DFT results

Formula & Symmetry & Case & Method & Remark & Result \\
\hline
gaseous TiEtCl2⁺ & - & singlet, cation of: dichloro(ethyl)titanium & ωB97X-D3(BJ) & - & r(Ti-C) (center to ligand) 1.976 Å; r(Ti-Cl) (center to ligand) 2.127 Å; smallest C–Ti–Cl bond angle 110 degrees; largest carbon–titanium–chlorine bond angle 111 degrees; Cl-Ti-Cl bond angle 121 degrees \\
gas-phase dissociative ionization e⁻ + TiCl(NMe2) → Ti(NMe2) + Cl⁺ + 2 e⁻ & - & - & ωB97M-V//ωB97X-D3(BJ) & not checked against measurements; a ground state's spin is unsure & thermodynamic threshold energy at 0 K 18.13 eV \\
silicon (Si) & - & Mn_Si, using elemental reference phases for the atomic chemical potentials & DFT-HSE06 & a hybrid suits this metal reservoir poorly; not checked against measurements & ΔHf (EF = E_VBM + Eg/2) 1.91 eV; favored charge state for the Fermi level at the gap center 0.00 e; defect formation energy at the valence band maximum (q = +1) 1.76 eV; defect formation energy at the valence band maximum (q = 0) 1.91 eV; defect formation energy at the valence band maximum (q = -1) 2.59 eV \\
hydrogen-terminated Si(001)-2×1 surface with one germanium atom just beneath the reaction site & - & reaction Si2H6(g) + H* → SiH3* + SiH4(g) (exchange with a surface group; the molecule's Si atom gives one of its own H atoms to the leaving group, and takes the surface's) at a surface Si atom, 2.36 nm² surface cell & transition-state theory on r2SCAN+rVV10 & not checked against measurements & base-10 logarithm of the rate constant (s⁻¹) at 800 °C, with the adsorbed state as the initial state 4.0 \\
a-HfO₂ with an OH site density of 6.7 sites/nm² & - & reaction C4H10O3P* + H2 → BuPO3H2 + H* at a full inhibitor layer of butylphosphonic acid (bound by BuPO3H2 + OH* → PC4H10O3* + H2O; 3.3 per nm²), 1.19 nm² surface unit cell, gas-phase pressure of 10 Pa & transition-state theory on r2SCAN+rVV10 & this method missed its lab check on layers' densities and losses; one patch of a glass that a learned potential made & Arrhenius activation energy of the reaction from the adsorbed state at 250 °C 1.87 eV; log10 of the frequency factor for reaction of the adsorbed molecule in s⁻¹ at 250 °C 8.5; log10(k/s⁻¹) from the adsorbed state at 250 °C -9.5; log10 of the reactive sticking coefficient at 250 °C -31.3 \\
methyl-functionalized amorphous SiO₂ (model of SiOCH) with 2.8 Si-CH₃/nm² and 1.4 OH/nm² & - & reaction O-H* + Ru(EtCp)(NC4H4) → O-Ru(NC4H4)* + EtCpH (Ru(EtCp)(NC4H4) = (ethylcyclopentadienyl)(pyrrolyl)ruthenium), 1.45 nm² surface unit cell, gas-phase pressure of 10 Pa & transition-state theory on HSE06-D3(BJ)//r2SCAN+rVV10 & r2SCAN+rVV10 missed its lab check on sticking probabilities; a lower path may exist; one patch of a glass that a learned potential made; the slab may have a lower form; with estimated vibrations & log10(k/s⁻¹) from the adsorbed state at 250 °C -13.0 \\
Ta at the Σ11 (113)[1-10] symmetric tilt grain boundary in fcc Ir & - & most stable site, one solute atom per 0.86 nm² & DFT-r2SCAN & - & smallest Ta-Ir spacing around the Ta solute 2.73 Å; Bader charge of the Ta solute 1.77 e; Ta solute Voronoi volume 15.1 Å^3 \\
an adlayer of atomic Cl on Mo(110) & - & 1.12 nm² cell & optB88-vdW//rev-vdW-DF2 & - & mean energy of formation per adsorbate from Cl₂(g) at 0.9 per nm² -3.01 eV; mean energy of formation per adsorbate from Cl₂(g) at 3.6 per nm² -3.05 eV; mean energy of formation per adsorbate from Cl₂(g) at 5.3 per nm² -3.01 eV; mean energy of formation per adsorbate from Cl₂(g) at 7.1 per nm² -2.91 eV; mean energy of formation per adsorbate from Cl₂(g) at 8.0 per nm² -2.82 eV; mean energy of formation per adsorbate from Cl₂(g) at 8.9 per nm² -2.73 eV \\
reaction CH₂C(N)CH₂O* + O* → CH₂C(N)CHO* + OH* on the Cu(111) surface & - & - & RPBE//rev-vdW-DF2 & not checked against measurements & ΔE_rxn (species adsorbed separately) -0.89 eV \\
gaseous TeCl(OiPr) & - & name: chloro(isopropoxo)tellurium & ωB97M-V//ωB97X-D3(BJ) & not checked against measurements; the ion is at best metastable & adiabatic ionisation potential (AIP) 8.14 eV \\
amorphous Al2O3 with 7.2 OH per nm² & - & reaction C2H5O* + H2O → EtOH + OH* at a full inhibitor layer of ethanol (bound by EtOH + OH* → C2H5O* + H2O; 5.4 per nm²), 1.11 nm² cell & r2SCAN+rVV10 & one patch of a glass that a learned potential made; the reference surface relaxed to a lower form; the slab has a lower form & H–O separation at the saddle point for the bond that forms 1.16 Å; O–Al separation at the saddle point for the bond that forms 1.98 Å; dTS(O–H) of the bond cleaved in the reaction 1.27 Å; dTS(O–Al) of the bond cleaved in the reaction 1.99 Å; lower bound on the imaginary frequency of the transition state 696 cm-1; zero-point energy of the transition state less that of the separated reactants 0.02 eV \\
a-InGaZnO (In:Ga:Zn = 5:1:6) & - & Zn atom (bonded to 4 O at 1.89 to 2.09 Å), quenched, defect-free, sample ID 3 & LAK on r2SCAN geometries & such values missed their lab check; a learned potential made the glass & C_Q(⁶⁷Zn) 21.2 MHz \\
Zr & P63/mmc & dissolved Al & RPBE on r2SCAN geometries & the same calculation in r2SCAN missed its lab check on differences between solutes & equilibrium Ea for diffusion via vacancies, from the ground-state site 3.08 eV \\
hydroxylated ZrO₂(1̄11) in the monoclinic phase, with 4.5 bridging OH/nm² & - & reaction O-H* + butanal → O-(butanal·H)*, 1.33 nm² surface unit cell, gas-phase pressure of 10 Pa & transition-state theory on rev-vdW-DF2//r2SCAN+rVV10 & this method missed its lab check on sticking probabilities; includes a rearrangement of the surface & log10(k/s⁻¹) from the adsorbed state at 250 °C 6.3 \\
gas-phase reaction AlMe2 → AlMe + Me & - & - & ωB97M-V//PBE0-D3(BJ) & not checked against measurements & bond dissociation enthalpy at 298 K 176.3 kJ mol⁻¹; Gibbs free energy change of the reaction at 298 K and 1 bar 140 kJ mol⁻¹; Gibbs free energy change of the reaction at 500 K and 1 bar 113 kJ mol⁻¹; Gibbs free energy change of the reaction at 700 K and 1 bar 86 kJ mol⁻¹ \\
perovskite BaTiO3 & - & (110) film clamped to the lattice of SrRuO3, space group Amm2, pseudocubic axes a ≤ b & DFT (LDA) & the same calculation in PBEsol on the r2SCAN+rVV10 structure missed its lab check & electronic contribution to the permittivity along a 6.29; relative permittivity at optical frequencies for E ∥ b 6.29; high-frequency dielectric constant along c 6.60 \\